{"compound": "Co", "space_group": "Fm-3m", "system": "Zr on Co's site", "method": "RPBE", "m_loc (solute) [Bohr magnetons]": -0.4, "difference in total spin moment between the defective and perfect supercells, M(defect) − M(perfect) [Bohr magnetons]": -4.6}